Computed values

| Formula | Symmetry | System | Theory | Energy relative to the unstrained cell [meV/atom] | Mean in-plane stress, positive in tension [GPa] |
|---|---|---|---|---|---|
| AlInGa2As3Sb | Amm2 | +4.5% biaxial strain in the (001) plane | GGA-PBEsol | 25.91 | 3.394 |
| Ag3 I4 Li1 | I-42m | +1% biaxial strain in the (001) plane | GFN1-xTB (tight binding) | 0.535 | 0.257 |